## reaction Zn(N(CH3)2)(C2H5)* → Zn(N(CH3)2)* + C2H5* on W(110)
rev-vdW-DF2 results
remark: this method puts whole depositions too far uphill
reaction energy (each species adsorbed separately): -0.74 eV

## reaction TiCp(NH)Cl* → TiCp(NH)* + Cl* on N/Ti-terminated TiN(100)
rev-vdW-DF2 results
remark: this method puts whole depositions too far uphill
reaction energy (each species adsorbed separately): 0.87 eV

## the reaction TiI4* + AlCl2* → AlCl2I* + TiI3* on Al-terminated γ-TiAl(110)
r2SCAN+rVV10//rev-vdW-DF2 results
remark: this method puts whole depositions too far uphill; the energy of spin polarization is rev-vdW-DF2's; an adsorbed state has a lower form, perhaps behind a barrier; the slab's lower magnetic state isn't used
reaction energy (each species adsorbed separately): -1.67 eV

## reaction Rh(C2H4)2(acac)* + O* → Rh(C2H4)2* + CH3C(O)2CHC(CH3)O* on Rh(111), acac: acetylacetonate
rev-vdW-DF2 results
remark: this method puts whole depositions too far uphill
reaction energy (each species adsorbed separately): 0.90 eV

## CH2N* dissociation to CH2* + N* at the (0001) surface of ruthenium
RPBE//rev-vdW-DF2 results
remark: not checked against measurements
reaction energy (each species adsorbed separately): -0.30 eV

## the reaction CHNH* → HCN* + H* on Si-terminated tetragonal WSi2(112)
optB88-vdW//rev-vdW-DF2 results
remark: not checked against measurements; the surface itself rearranges
reaction energy (each species adsorbed separately): -0.35 eV

## fluorine-terminated m-ZrO2(-111) with a F surface density of 18.0 nm⁻², ligand transfer F* + Si(CH3)4 → CH3* + SiF(CH3)3, which hands CH3 to a top Zr atom (originally bonded to 5 F and 3 O), 1.33 nm² surface cell
HSE06-D3(BJ)//r2SCAN+rVV10 results
remark: not checked against measurements; other bonds change too; the product has a lower form; the starting site has a lower form; the surface is metastable, as it has a lower form
reaction energy (from the separated reactants to the separated products): 1.15 eV
desorption energy of the gaseous product: 1.13 eV

## MoSi2(110) surface step SiCl2I(a) → SiClI(a) + Cl(a) (tetragonal phase, Mo/Si-terminated)
optB88-vdW//rev-vdW-DF2 results
remark: not checked against measurements
reaction energy (each species adsorbed separately): 0.03 eV

## the reaction SiHCl3* → SiHCl2* + Cl* on Ni-terminated δ-Ni2Si(100) (axes b < a < c)
RPBE//rev-vdW-DF2 results
remark: not checked against measurements
reaction energy (each species adsorbed separately): -0.44 eV

## non-crystalline InGaZnO4, reaction Zn-O + HF → Zn-F + H-O of one molecule with one Zn-O bond, 3-bond average, typical sites
rev-vdW-DF2 on r2SCAN+rVV10 geometries results
remark: the same calculation in r2SCAN+rVV10 missed its lab check on reaction energies; a learned potential made the glass; the search is unsure in glasses with a metal; many such bonds gave no path; at some sites the attacked bond doesn't fully break; at some sites it includes a lasting rearrangement of the glass
reaction energy (from the free gas and the empty glass, negative if favourable): 0.12 eV

## amorphous Si3N4 with surface densities of 4.3 NH2 and 4.3 NH per nm², reaction Mo(CO)6 → MoC6O6(NH2)* (in which the surface's Si-N bond parts, with what it took from the surface in brackets), 1.16 nm² supercell
rev-vdW-DF2//r2SCAN+rVV10 results
remark: not checked against measurements; its edge-sharing tetrahedra may be unusually reactive; one patch of a glass that a learned potential made; the slab has a lower form
reaction energy (from the separated reactants to the adsorbed products, with the surface annealed): -0.46 eV

## N(CH3)2* → CH3NCH2* + H* on the Si-terminated TaSi2(10-12) surface
rev-vdW-DF2 results
remark: not checked against measurements
reaction energy (each species adsorbed separately): 0.21 eV

## surface reaction cyclo[C(CH2CH3)(SiCl3)CHCHCHCH](ads) → EtCp(ads) + SiCl3(ads) on Ru/Si-terminated RuSi(110) (CsCl structure)
optB88-vdW//rev-vdW-DF2 results
remark: not checked against measurements
reaction energy (each species adsorbed separately): -1.41 eV

## hydroxyl-terminated α-Al2O3(0001), 15.3 bridging OH per nm², reaction O-H* + O-ZrCl3* → (O)2ZrCl2* + HCl (later ligand exchange; following O-H* + ZrCl4 → O-ZrCl3* + HCl; the grafted Zr is bonded to one O and two OH of the surface), 1.37 nm² surface cell
HSE06-D3(BJ)//r2SCAN+rVV10 results
remark: not checked against measurements; other bonds change too
reaction energy (to the separated products): 2.02 eV
reaction energy (to the adsorbed products, before desorption): 1.21 eV
desorption energy of the gaseous product: 0.81 eV

## the reaction CH3C(CH2)O* → CH3CCH2* + O* on Mo(110)
optB88-vdW//rev-vdW-DF2 results
remark: not checked against measurements
reaction energy (each species adsorbed separately): -1.49 eV

## CO_ad → C_ad + O_ad on Al/Rh-terminated RhAl(110)
RPBE//rev-vdW-DF2 results
remark: not checked against measurements
reaction energy (each species adsorbed separately): 1.98 eV